Q: What does RPBE//r²SCAN+rVV10 give for the removal of one surface atom as SiH2(g) on H-terminated Si(111) (one H per top Si atom) with 10.4 H per nm² additionally adsorbed (simulation cell with a 1.15 nm² cross-section parallel to the surface) (remark: not checked against measurements; a rebuilt layer, which a real surface needn't reach; an upper bound)?
A: The removal energy (at the easiest site found, with any ligands taken from the surface) is 4.10 eV.

Task: estimate the rev-vdW-DF2//r²SCAN+rVV10 result for the removal of one surface atom as CuBr(g) on Br/Cu(111) with 1.5 Br atoms nm⁻² adsorbed on the originally clean surface (simulation cell with a 0.66 nm² cross-section parallel to the surface) (remark: not checked against measurements; an upper bound).
Answer: removal energy (at the easiest site found, with any ligands taken from the surface) 4.03 eV